Ga atom inserted into amorphous Y$_{2}$O$_{3}$, charge state q = 0, lowest-energy site per supercell, averaged over supercells
functional: r²SCAN
remark: not checked against measurements; a learned potential made the glass; the glass settled further in some cells
solution energy relative to bulk Ga: 1.57 eV
incorporation energy relative to an isolated Ga atom: -1.27 eV

HfC in Fm-3m, interstitial Rh
functional: r²SCAN
remark: not checked against measurements; it pushes an atom of C off its site
solution energy of Rh relative to bulk Rh: 7.43 eV

intermetallic Mo$_{3}$Al in Pm$\bar{3}$n, lithium incorporated on the molybdenum sublattice (LiMo), chemical potentials bounded by the elemental phases or spontaneous vacancy formation, competing compounds not considered
functional: r²SCAN
remark: not checked against measurements
heat of solution of bulk lithium at the Mo-rich limit: 1.88 eV
heat of solution of bulk lithium at the Al-rich limit: 1.54 eV

W in Pm$\bar{3}$n, substitutional sodium (NaW), lowest-energy inequivalent site
functional: RPBE on r2SCAN geometries
remark: not checked against measurements
solution energy of Na relative to bulk Na: 4.32 eV

Co atom inserted into amorphous LaAlO$_{3}$, charge state +1, E$_{F}$ at midgap, averaged over the lowest-energy site of each cell
functional: r2SCAN+rVV10 on r2SCAN geometries
remark: not checked against measurements; a learned potential made the glass
solution energy relative to bulk Co: 1.20 eV
incorporation energy relative to an isolated Co atom: -3.70 eV

amorphous LaAlO3, one H2 molecule, at one cell's lowest site, centred 2.44 Å from the nearest atom of the undisturbed glass, closest contact H to O 2.28 Å
functional: r2SCAN+rVV10
remark: not checked against measurements; a learned potential made the glass; a structure isn't fully relaxed
gas insertion energy E$_{ins}$ (w.r.t. the free gas, negative for binding): -0.02 eV
zero-point energy correction to the solution energy: 0.11 eV

tantalum nitride (TaN) in P$\bar{6}$2m, indium incorporated on the nitrogen sublattice (InN), chemical potentials bounded by the elemental phases or spontaneous vacancy formation, competing compounds not considered
functional: RPBE on r2SCAN geometries
remark: not checked against measurements; may not be converged with the cell's size
heat of solution of bulk indium at the Ta-rich limit: 9.07 eV
heat of solution of bulk indium at the N-rich limit: 11.04 eV

In atom inserted into amorphous La$_{2}$O$_{3}$, charge state +3, E$_{F}$ at midgap, averaged over the lowest-energy site of each cell
functional: PBEsol on r2SCAN geometries
remark: not checked against measurements; a learned potential made the glass; the glass settled further in some cells; this method may prefer other sites
solution energy relative to bulk In: 0.34 eV
incorporation energy relative to an isolated In atom: -2.39 eV